Calculated properties

1. cubic Laves phase SrPd2(110) surface (space group Fd-3m, cubic), a half-occupied layer of Pd termination above SrPd: r²SCAN isotropic surface stress f (tensile positive) 0.9 N/m